Computed values

Within r²SCAN+rVV10, La-substituted m-phase ZrO2 (P21/c) with a La cation fraction of 12.5% and a compensating O-vacancy fraction of 3.12% (polar-phase (001) in-plane lattice, ε∥ = -2%, this phase in its lowest-energy epitaxial orientation, single quasirandom Zr28La4O62 supercell) (remark: not checked against measurements) is found to have a shortest cell edge in the pseudocubic setting of 5.037 angstrom, a middle pseudocubic lattice parameter of 5.169 angstrom and a longest pseudocubic axis of 5.461 angstrom.
Hf0.5Zr0.5O2, polar orthorhombic phase (Pca21) (polar-phase (001) in-plane lattice, ε∥ = +1%, this phase in its lowest-energy epitaxial orientation, single quasirandom Hf16Zr16O64 supercell) was studied in LDA (remark: not checked against measurements), where its shortest cell edge in the pseudocubic setting equals 4.965 angstrom, its middle pseudocubic lattice parameter equals 5.047 angstrom and its longest pseudocubic axis equals 5.250 angstrom.
vacancy-compensated Mg-doped HfO2 in the antipolar Pbca structure, 3.12% Mg on cation sites, 1.56% V_O on O sites (polar-phase (111) in-plane lattice, ε∥ = +1%, this phase in its lowest-energy epitaxial orientation, single quasirandom Hf31MgO63 supercell) was studied in r²SCAN (remark: not checked against measurements), where its shortest cell edge in the pseudocubic setting equals 5.038 angstrom, its middle pseudocubic lattice parameter equals 5.088 angstrom and its longest pseudocubic axis equals 5.259 angstrom.
tetragonal (P42/nmc) Hf0.5Zr0.5O2 with La on 12.5% of the cation sites and compensating vacancies on 3.12% of the O sites (clamped to the polar phase's (001) plane at +2% biaxial strain, in its own lowest orientation, one quasi-random Hf14Zr14La4O62 cell) was studied in r²SCAN (remark: not checked against measurements; the tetragonal cell is distorted, and is tetragonal only on average), where its shortest cell edge in the pseudocubic setting equals 5.115 angstrom, its middle pseudocubic lattice parameter equals 5.228 angstrom and its longest pseudocubic axis equals 5.414 angstrom.
Within r²SCAN+rVV10, Ca-substituted m-phase ZrO2 (P21/c) with a Ca cation fraction of 6.25% and a compensating O-vacancy fraction of 3.12% (polar-phase (111) in-plane lattice, ε∥ = +2%, this phase in its lowest-energy epitaxial orientation, single quasirandom Zr30Ca2O62 supercell) (remark: not checked against measurements) is found to have a shortest cell edge in the pseudocubic setting of 5.015 angstrom, a middle pseudocubic lattice parameter of 5.151 angstrom and a longest pseudocubic axis of 5.339 angstrom.
vacancy-compensated Sc-doped ZrO2 in the antipolar Pbca structure, 6.25% Sc on cation sites, 1.56% V_O on O sites (polar-phase (111) in-plane lattice, ε∥ = +3%, this phase in its lowest-energy epitaxial orientation, single quasirandom Zr30Sc2O63 supercell) was studied in LDA (remark: not checked against measurements), where its shortest cell edge in the pseudocubic setting equals 5.058 angstrom, its middle pseudocubic lattice parameter equals 5.104 angstrom and its longest pseudocubic axis equals 5.252 angstrom.
P42/nmc Hf0.5Zr0.5O2 containing 12.5 cation% Gd, 6.25 cation% Ce and compensating vacancies on 3.12% of O sites (cell and ions relaxed to zero stress, single Hf13Zr13Gd4Ce2O62 SQS cell) was studied in HSE06 (remark: not checked against measurements; the tetragonal cell is distorted, and is tetragonal only on average; nearer to cubic than to tetragonal), where its shortest cell edge in the pseudocubic setting equals 5.148 angstrom, its middle pseudocubic lattice parameter equals 5.165 angstrom and its longest pseudocubic axis equals 5.165 angstrom.
Fe-substituted m-phase HfO2 (P21/c) with a Fe cation fraction of 12.5% and a compensating O-vacancy fraction of 3.12% (cell and ions relaxed to zero stress, single Hf28Fe4O62 SQS cell) was studied in r²SCAN (remark: not checked against measurements), where its shortest cell edge in the pseudocubic setting equals 5.106 angstrom, its middle pseudocubic lattice parameter equals 5.147 angstrom and its longest pseudocubic axis equals 5.295 angstrom.
yttrium-doped tetragonal HfO2 (space group P42/nmc) with Y on 12.5% of its cation sites and compensating vacancies on 3.12% of its O sites (cell and ions relaxed to zero stress, single Hf28Y4O62 SQS cell) was studied in r²SCAN (remark: the tetragonal cell is distorted, and is tetragonal only on average), where its shortest cell edge in the pseudocubic setting equals 5.116 angstrom, its middle pseudocubic lattice parameter equals 5.118 angstrom and its longest pseudocubic axis equals 5.141 angstrom.
Within LDA, thulium-doped tetragonal HfO2 (space group P42/nmc) with Tm on 12.5% of its cation sites and compensating vacancies on 3.12% of its O sites (cell and ions relaxed to zero stress, single Hf28Tm4O62 SQS cell) (remark: not checked against measurements; the tetragonal cell is distorted, and is tetragonal only on average; nearer to cubic than to tetragonal) is found to have a shortest cell edge in the pseudocubic setting of 5.043 angstrom, a middle pseudocubic lattice parameter of 5.053 angstrom and a longest pseudocubic axis of 5.062 angstrom.
Within LDA, lutetium-doped tetragonal Hf0.5Zr0.5O2 (space group P42/nmc) with Lu on 12.5% of its cation sites and compensating vacancies on 3.12% of its O sites (cell and ions relaxed to zero stress, single Hf14Zr14Lu4O62 SQS cell) (remark: not checked against measurements) is found to have a shortest cell edge in the pseudocubic setting of 5.045 angstrom, a middle pseudocubic lattice parameter of 5.058 angstrom and a longest pseudocubic axis of 5.062 angstrom.
Within r²SCAN+rVV10, vacancy-compensated Mg-doped ZrO2 in the antipolar Pbca structure, 3.12% Mg on cation sites, 1.56% V_O on O sites (polar-phase (111) in-plane lattice, ε∥ = -1%, this phase in its lowest-energy epitaxial orientation, single quasirandom Zr31MgO63 supercell) (remark: not checked against measurements) is found to have a shortest cell edge in the pseudocubic setting of 5.024 angstrom, a middle pseudocubic lattice parameter of 5.077 angstrom and a longest pseudocubic axis of 5.241 angstrom.
Within HSE06, ZrO2 in the monoclinic P21/c phase, Al substituting on 6.25% of cation sites and F on 3.12% of anion sites (cell and ions relaxed to zero stress, single Zr30Al2O62F2 SQS cell) (remark: not checked against measurements) is found to have a shortest cell edge in the pseudocubic setting of 5.136 angstrom, a middle pseudocubic lattice parameter of 5.151 angstrom and a longest pseudocubic axis of 5.335 angstrom.
Within GGA-PBEsol, the nonpolar orthorhombic Pbcn polymorph of HfO2 in which Y occupies 12.5% of the metal positions and F occupies 6.25% of the anion positions (cell and ions relaxed to zero stress, single Hf28Y4O60F4 SQS cell) (remark: not checked against measurements) is found to have a shortest cell edge in the pseudocubic setting of 4.992 angstrom, a middle pseudocubic lattice parameter of 5.206 angstrom and a longest pseudocubic axis of 5.644 angstrom.
Ba-substituted m-phase Hf0.5Zr0.5O2 (P21/c) with a Ba cation fraction of 3.12% and a compensating O-vacancy fraction of 1.56% (polar-phase (001) in-plane lattice, ε∥ = +2%, this phase in its lowest-energy epitaxial orientation, single quasirandom Zr16Hf15BaO63 supercell) was studied in r²SCAN (remark: not checked against measurements), where its shortest cell edge in the pseudocubic setting equals 5.156 angstrom, its middle pseudocubic lattice parameter equals 5.163 angstrom and its longest pseudocubic axis equals 5.394 angstrom.
Within r²SCAN+rVV10, Ge-doped antipolar orthorhombic Pbca Hf0.5Zr0.5O2 with 6.25% of the cation sites occupied by Ge (polar-phase (001) in-plane lattice, ε∥ = -2%, this phase in its lowest-energy epitaxial orientation, single quasirandom Hf15Zr15Ge2O64 supercell) (remark: not checked against measurements) is found to have a shortest cell edge in the pseudocubic setting of 4.917 angstrom, a middle pseudocubic lattice parameter of 5.097 angstrom and a longest pseudocubic axis of 5.172 angstrom.
vacancy-compensated Pb-doped Hf0.5Zr0.5O2 in the antipolar Pbca structure, 6.25% Pb on cation sites, 3.12% V_O on O sites (cell and ions relaxed to zero stress, single Hf15Zr15Pb2O62 SQS cell) was studied in GGA-PBEsol (remark: not checked against measurements), where its shortest cell edge in the pseudocubic setting equals 4.994 angstrom, its middle pseudocubic lattice parameter equals 5.101 angstrom and its longest pseudocubic axis equals 5.261 angstrom.
the nonpolar orthorhombic Pbcn polymorph of HfO2 in which Sc occupies 6.25% of the metal positions and F occupies 3.12% of the anion positions (cell and ions relaxed to zero stress, single Hf30Sc2O62F2 SQS cell) was studied in LDA (remark: not checked against measurements), where its shortest cell edge in the pseudocubic setting equals 4.880 angstrom, its middle pseudocubic lattice parameter equals 5.151 angstrom and its longest pseudocubic axis equals 5.643 angstrom.
Ga-substituted m-phase Hf0.5Zr0.5O2 (P21/c) with a Ga cation fraction of 6.25% and a compensating O-vacancy fraction of 1.56% (polar-phase (001) in-plane lattice, ε∥ = -3%, this phase in its lowest-energy epitaxial orientation, single quasirandom Hf15Zr15Ga2O63 supercell) was studied in r²SCAN+rVV10 (remark: not checked against measurements), where its shortest cell edge in the pseudocubic setting equals 4.876 angstrom, its middle pseudocubic lattice parameter equals 5.086 angstrom and its longest pseudocubic axis equals 5.394 angstrom.
Within r²SCAN+rVV10, antipolar orthorhombic (Pbca) Hf0.5Zr0.5O2 with Gd on 3.12% of the cation sites, Sc on 3.12% of the cation sites and compensating vacancies on 1.56% of the O sites (stress-free, one quasi-random Hf15Zr15GdScO63 cell) (remark: not checked against measurements) is found to have a shortest cell edge in the pseudocubic setting of 5.018 angstrom, a middle pseudocubic lattice parameter of 5.086 angstrom and a longest pseudocubic axis of 5.246 angstrom.
Within r²SCAN+rVV10, ZrO2, tetragonal, S.G. P42/nmc, N on 3.12% of anion sites, compensating O vacancies on 1.56% of O sites (epitaxially constrained to the polar phase's +2% biaxially strained (001) plane, in its own most stable orientation, Zr32O61N2 cell) (remark: not checked against measurements; the tetragonal cell is distorted, and is tetragonal only on average) is found to have a shortest cell edge in the pseudocubic setting of 5.146 angstrom, a middle pseudocubic lattice parameter of 5.166 angstrom and a longest pseudocubic axis of 5.372 angstrom.
Within GGA-PBEsol, P21/c HfO2 with 6.25% of the cations replaced by La and 6.25% by Ta (cell and ions relaxed to zero stress, single Hf28La2Ta2O64 SQS cell) (remark: not checked against measurements) is found to have a shortest cell edge in the pseudocubic setting of 5.132 angstrom, a middle pseudocubic lattice parameter of 5.206 angstrom and a longest pseudocubic axis of 5.297 angstrom.
Within r²SCAN+rVV10, P42/nmc HfO2 containing 12.5 cation% Al, 6.25 cation% Ti and compensating vacancies on 3.12% of O sites (cell and ions relaxed to zero stress, single Hf26Al4Ti2O62 SQS cell) (remark: not checked against measurements; the tetragonal cell is distorted, and is tetragonal only on average) is found to have a shortest cell edge in the pseudocubic setting of 5.014 angstrom, a middle pseudocubic lattice parameter of 5.020 angstrom and a longest pseudocubic axis of 5.154 angstrom.
vacancy-compensated Ca-doped Hf0.5Zr0.5O2 in the antipolar Pbca structure, 9.38% Ca on cation sites, 4.69% V_O on O sites (cell and ions relaxed to zero stress, single Zr15Hf14Ca3O61 SQS cell) was studied in r²SCAN+rVV10 (remark: not checked against measurements), where its shortest cell edge in the pseudocubic setting equals 5.069 angstrom, its middle pseudocubic lattice parameter equals 5.128 angstrom and its longest pseudocubic axis equals 5.199 angstrom.
HfO2 in the tetragonal P42/nmc phase with 6.25% scandium and 3.12% tungsten substitution on the cation sublattice (cell and ions relaxed to zero stress, single Hf29Sc2WO64 SQS cell) was studied in r²SCAN (remark: not checked against measurements; the tetragonal cell is distorted, and is tetragonal only on average), where its shortest cell edge in the pseudocubic setting equals 5.073 angstrom, its middle pseudocubic lattice parameter equals 5.075 angstrom and its longest pseudocubic axis equals 5.218 angstrom.
Within LDA, tetragonal (P42/nmc) ZrO2 with Sc on 6.25% of the cation sites, compensating vacancies on 1.56% of the O sites and uncompensated vacancies on 3.12% of the O sites (stress-free, one quasi-random Zr30Sc2O61 cell) (remark: not checked against measurements) is found to have a shortest cell edge in the pseudocubic setting of 5.022 angstrom, a middle pseudocubic lattice parameter of 5.024 angstrom and a longest pseudocubic axis of 5.087 angstrom.
Within r²SCAN+rVV10, 3.12 cat.% Ge-doped tetragonal Hf0.5Zr0.5O2 (P42/nmc) with 1.56% uncompensated O vacancies per O site (cell and ions relaxed to zero stress, single Zr16Hf15GeO63 SQS cell) (remark: not checked against measurements; the tetragonal cell is distorted, and is tetragonal only on average; the atoms moved further after the cell was relaxed, which leaves some stress) is found to have a shortest cell edge in the pseudocubic setting of 5.063 angstrom, a middle pseudocubic lattice parameter of 5.064 angstrom and a longest pseudocubic axis of 5.188 angstrom.
lanthanum-doped tetragonal ZrO2 (space group P42/nmc) with La on 6.25% of its cation sites and compensating vacancies on 1.56% of its O sites (polar-phase (001) in-plane lattice, ε∥ = -1%, this phase in its lowest-energy epitaxial orientation, single quasirandom Zr30La2O63 supercell) was studied in GGA-PBEsol (remark: not checked against measurements), where its shortest cell edge in the pseudocubic setting equals 5.025 angstrom, its middle pseudocubic lattice parameter equals 5.126 angstrom and its longest pseudocubic axis equals 5.231 angstrom.
vacancy-compensated Mg-doped Hf0.5Zr0.5O2 in the antipolar Pbca structure, 6.25% Mg on cation sites, 3.12% V_O on O sites (cell and ions relaxed to zero stress, single Hf15Zr15Mg2O62 SQS cell) was studied in GGA-PBEsol (remark: not checked against measurements), where its shortest cell edge in the pseudocubic setting equals 5.011 angstrom, its middle pseudocubic lattice parameter equals 5.084 angstrom and its longest pseudocubic axis equals 5.193 angstrom.
Within r²SCAN, vacancy-compensated Er-doped HfO2 in the antipolar Pbca structure, 12.5% Er on cation sites, 3.12% V_O on O sites (cell and ions relaxed to zero stress, single Hf28Er4O62 SQS cell) (remark: not checked against measurements) is found to have a shortest cell edge in the pseudocubic setting of 5.052 angstrom, a middle pseudocubic lattice parameter of 5.120 angstrom and a longest pseudocubic axis of 5.252 angstrom.
Ce-substituted Hf0.5Zr0.5O2 with the tetragonal P42/nmc structure and an Ce cation fraction of 6.25% (polar-phase (001) in-plane lattice, ε∥ = -2%, this phase in its lowest-energy epitaxial orientation, single quasirandom Hf15Zr15Ce2O64 supercell) was studied in LDA (remark: not checked against measurements), where its shortest cell edge in the pseudocubic setting equals 4.924 angstrom, its middle pseudocubic lattice parameter equals 5.080 angstrom and its longest pseudocubic axis equals 5.111 angstrom.
tetragonal (P42/nmc) Hf0.5Zr0.5O2 with Se on 3.12% of the anion sites (cell and ions relaxed to zero stress, single Hf16Zr16O62Se2 SQS cell) was studied in HSE06 (remark: not checked against measurements; the tetragonal cell is distorted, and is tetragonal only on average), where its shortest cell edge in the pseudocubic setting equals 5.130 angstrom, its middle pseudocubic lattice parameter equals 5.149 angstrom and its longest pseudocubic axis equals 5.308 angstrom.